DFT results

At the r2SCAN level, rhombohedral La$_{4}$Zn$_{2}$Al in #166 shows a principal EFG component V$_{zz}$ at the Zn site of -0.97 ×10²¹ V/m², an EFG asymmetry parameter η at the Zn site of 0.00, a magnitude of C$_{Q}$(Zn) of 2.86 MHz, a highest Zn NQR frequency of 0.858 MHz, a principal EFG component V$_{zz}$ at the Al site of -0.74 ×10²¹ V/m² and an EFG asymmetry parameter η at the Al site of 0.00.
According to r2SCAN, orthorhombic Co$_{2}$Ni$_{3}$ in #43 has a shortest Co–Ni bond length of 2.35 angstrom.
According to r2SCAN, orthorhombic Ni$_{3}$Zn$_{2}$Al$_{8}$ in #65 has a bulk modulus B of 110 GPa.
At the r2SCAN level, tetragonal FeAu$_{4}$ in #139 shows an unscreened Drude plasma energy of 7.19 eV, a smallest principal value of unscreened ħω_p of 6.47 eV, a negative of the ratio of the real to the imaginary part of the permittivity at 633 nm of 0.95, a total solar absorptance of an opaque surface of 29 %, a T$_{lum}$ (film thickness 10 nm) of 36 % and an energy width ΔE of the hyperbolic window of 0.00 eV.
At the r2SCAN+rVV10 level, triclinic C$_{26}$H$_{20}$B$_{2}$Cl$_{2}$N$_{4}$O$_{4}$ in #2 shows a shortest H–O bond length of 0.98 angstrom, a shortest C–H bond length of 1.08 angstrom, a shortest C–N bond length of 1.33 angstrom, a shortest B–O bond length of 1.36 angstrom, a nearest-neighbour spacing d(C–C) of 1.36 angstrom and a shortest C–Cl bond length of 1.75 angstrom.
According to r2SCAN, monoclinic Ac$_{2}$N$_{2}$Se in #15 has a m*$_{DOS}$ (electrons) of 0.42 m_e, an effective DOS N$_{c}$ (T = 300 K) of 6.9e+18 cm⁻³, an energy separation between the two lowest conduction bands of 1.04 eV, a hole mass of 0.80 m_e, a hole DOS mass m$_{dh}$ of 2.7 m_e and an effective density of states in the valence band at 300 K of 1.1e+20 cm⁻³.
According to r2SCAN+rVV10, monoclinic Y$_{6}$Bi$_{2}$As$_{3}$Te in #12 has a CIELAB lightness L* of 66, an a* of 2, a color parameter b* of -2 and a CIELAB chroma C* of 3.
According to r2SCAN, monoclinic Ba$_{2}$Rh$_{2}$In$_{3}$ in #12 has a ΔE$_{f}$ of -0.55 eV per atom.
According to r2SCAN+rVV10, tetragonal Cs$_{2}$SiIBr$_{5}$ in #107 has an energy spacing of the two uppermost valence bands of 0.00 eV.
According to r2SCAN, orthorhombic ScHfGe$_{4}$ in #38 has a CIELAB lightness L* of 79, an a* of 2, a color parameter b* of 4 and a CIELAB chroma C* of 4.
At the r2SCAN+rVV10 shifted to the HSE06 gap level, monoclinic C$_{6}$H$_{10}$N$_{2}$Na$_{2}$O$_{10}$S$_{2}$Zn in #14 shows a static refractive index n(0) of 1.59, an electronic part of the relative permittivity (ε$_{el}$) of 2.52, a n at 589 nm of 1.60, a long-wavelength refractive-index anisotropy of 0.082, a Δn at 589 nm of 0.087 and an Abbe value of 66.
According to r2SCAN, orthorhombic Sr$_{2}$Rh$_{5}$Si$_{4}$ in #69 has an avg. Im ε$_{inter}$ for λ from 800 to 2500 nm of 23.
According to r2SCAN+U, monoclinic MgCo$_{3}$P$_{8}$O$_{24}$ in #5 has a computed smallest direct band-gap energy E$_{g}$,dir of 3.81 eV.
According to r2SCAN, tetragonal SrPd$_{2}$AsP in #139 has a bulk modulus B of 96 GPa.
At the r2SCAN shifted to the HSE06 gap level, Ba3DyRhO6 in R-3c shows a static refractive index n(0) of 2.10, an electronic part of the relative permittivity (ε$_{el}$) of 4.41, a n at 589 nm of 2.16, a long-wavelength refractive-index anisotropy of 0.104, a Δn at 589 nm of 0.118 and an Abbe value of 26.
According to r2SCAN, orthorhombic LiBiZnO$_{4}$ in #74 has a shortest Li–O bond length of 2.04 angstrom, a shortest Bi–O bond length of 2.05 angstrom and a shortest Zn–O bond length of 2.11 angstrom.